We ran r2SCAN-D4/SMD//B3LYP-D4 on Si-O scission of Si(C₆H₅)(OH)₂-OSiH₃ by HF₂⁻ in water, modelling a low-k film or a silane-derived monolayer (3 additional explicit water molecules, 1 M etchant, associative mechanism) (remark: this method missed its lab check; in ωB97M-V/SMD it lies below a neighboring minimum, so is no barrier from that side) and found that its TS2 free energy referenced to the free reactants (H-transfer step, T = 25 °C) is 27.3 kJ/mol.
When the aqueous cleavage of the Ge-N bond of GeF3-NHGe(OH)3 (a cluster model of the oxidised surface of a nitride of Ge) by HF2⁻ (3 further explicit waters, etchant at 1 mol/L, associative path) is calculated with LC-ωPBE-D3(BJ)/SMD//B3LYP-D4 (remark: this method missed its lab check; in ωB97M-V/SMD it lies below a neighboring minimum, so is no barrier from that side), the G(TS2, 3 H transfers) − G(separated reactants) at 25 °C is -20.2 kJ/mol.
We ran PBE0-D3(BJ)/SMD//B3LYP-D4 on the aqueous etching reaction in which HF acts with ethanoic acid to split the Si–N bond of Si(NH₂)₂(OH)-NHSiH₃ (a model cluster for Si3N4) (associative reaction path, 1 M etchant as a preformed complex, 3 added explicit waters) (remark: this method missed its lab check; in ωB97M-V/SMD it lies below a neighboring minimum, so is no barrier from that side) and found that its TS2 free energy referenced to the free reactants (H-transfer step, T = 25 °C) is -59.4 kJ/mol and its relative Gibbs energy of TS4 (hydrogen transfer, 25 °C, separated reactants taken as zero) is -65.7 kJ/mol.
We ran LC-ωPBE-D3(BJ)/SMD//B3LYP-D4 on the reaction of the HF₂⁻ anion with Ge(OGeH₃)₂(OH)–OGeH₃ (model compound for GeO₂) that cleaves the Ge–O linkage in water (3 additional explicit water molecules, 1 M etchant, associative mechanism) (remark: this method missed its lab check; the vibrations don't confirm a saddle) and found that its TS2 free energy referenced to the free reactants (H-transfer step, T = 25 °C) is 28.7 kJ/mol.
We ran PBE0-D3(BJ)/SMD//B3LYP-D4 on aqueous-phase scission of the scandium–nitrogen bond in Sc(OH)₂(H₂O)-NHSc(OH)₂(H₂O) (a molecular model for ScN) by HCl (with 3 extra waters treated explicitly, 1 mol L⁻¹ preassembled etchant, metal first coordinates the incoming group) (remark: this method missed its lab check; includes the metal's uptake of water; the metal may hold too few waters; forms with a further bridge, which can be much lower, were left out) and found that its ΔG‡ of the second TS (Sc–N scission with H transfer, 25 °C) measured from the separated reactants is -43.9 kJ/mol and its ΔG(separated reactants → product complex) at 25 °C is -162.5 kJ/mol.
We ran ωB97M-V/SMD//B3LYP-D4 on acid hydrolysis of the Ge–O bond in the GeO₂ cluster model Ge(OH)₃-OGe(OH)₃ by aqueous H₃O⁺ (4 additional explicit water molecules, 1 M etchant, associative mechanism) (remark: this method missed its lab check; in ωB97M-V/SMD it lies below a neighboring minimum, so is no barrier from that side; probably too high, as the hydronium must stay beside the bond) and found that its TS2 free energy referenced to the free reactants (H-transfer step, T = 25 °C) is 33.3 kJ/mol and its ΔG(TS3, H transfer) vs. separated reactants at 25 °C is 35.1 kJ/mol.
When water attack on Si(OH)₃-F with Si–F bond rupture in aqueous media (2 additional explicit water molecules, pure water, associative mechanism) is calculated with DLPNO-CCSD(T)/CBS//B3LYP-D4 plus ωB97M-V/SMD solvation (remark: this method missed its lab check; in ωB97M-V/SMD it lies below a neighboring minimum, so is no barrier from that side), the G(TS2, 2 H transfers) − G(separated reactants) at 25 °C is 75.9 kJ/mol.
When the reaction of the HF₂⁻ anion with Ge(OH)₃–OGe(OH)₃ (model compound for GeO₂) that cleaves the Ge–O linkage in water (no further explicit solvent waters, etchant at 1 M, associative pathway) is calculated with ωB97M-V/C-PCM//B3LYP-D4 (remark: this method missed its lab check; the vibrations don't confirm a saddle; with so few waters the separated reactants lie too high, so the etchant seems too reactive), the ΔG‡ of the second TS (Ge–O scission with H transfer, 25 °C) measured from the separated reactants is 9.8 kJ/mol.
When the aqueous cleavage of the Si-O bond of Si(OH)2-O in the ring Si(OH)2O(SiH2O)4 (a cluster model of SiO2) by HF2⁻ with NH4⁺ (3 further explicit waters, etchant at 1 mol/L, its parts already together, associative path) is calculated with ωB97M-V/C-PCM//B3LYP-D4 (remark: this method missed its lab check; in ωB97M-V/SMD it lies below a neighboring minimum, so is no barrier from that side), the TS2 free energy referenced to the free reactants (H-transfer step, T = 25 °C) is 34.2 kJ/mol.
When aqueous-phase scission of the silicon–germanium bond in SiH₂(GeH₃)-GeH₃ (a molecular model for SiGe) by HF (4 additional explicit water molecules, 1 M etchant, associative mechanism) is calculated with ωB97M-V/C-PCM//B3LYP-D4 (remark: this method missed its lab check; in ωB97M-V/SMD it lies below a neighboring minimum, so is no barrier from that side), the G_rel(TS2) at 25 °C (Si–Ge bond rupture, isolated reactants = 0) is 109.5 kJ/mol and the ΔG(TS3, H transfer) vs. separated reactants at 25 °C is 93.8 kJ/mol.
When the aqueous oxidation of the Ge-Si bond of Ge(OH)2-Si on an edge of a ten-atom cage cut from silicon and capped with H, as on a (100) face, with Si elsewhere (a cluster model of SiGe) by H2O2 (reactants plus 3 explicit H2O, etchant conc. 1 M, multistep oxidative route) is calculated with r2SCAN-D4/SMD//B3LYP-D4 (remark: this method missed its lab check; in ωB97M-V/SMD it lies below a neighboring minimum, so is no barrier from that side), the ΔG‡ of the second TS (Ge–Si scission with H transfer, 25 °C) measured from the separated reactants is 43.9 kJ/mol.
When the oxidative attack of Br₂ on the Zn–Te bond of the Zn(OH)(H₂O)₂–TeH cluster model of ZnTe in water (reactants plus 3 explicit H2O, etchant conc. 1 M, multistep oxidative route) is calculated with LC-ωPBE-D3(BJ)/SMD//B3LYP-D4 (remark: this method missed its lab check; no saddle was found, so a constrained structure stands in for it; in ωB97M-V/SMD it lies below a neighboring minimum, so is no barrier from that side; includes the metal's uptake of water; the metal may hold too few waters), the ΔG_TS2 (Br-Br breaking, T = 25 °C, relative to the free reactants) is -93.0 kJ/mol and the ΔG‡ for Te-Br bond formation via TS3 measured from the separated reactants at 25 °C is -125.0 kJ/mol.